DFT results

hybrid DFT (HSE06) gives the (011) surface of NaGe3P3 (Pmc21) (ending in Ge over Na, from the bulk band edges) a conduction band minimum below the vacuum level of 3.01 eV.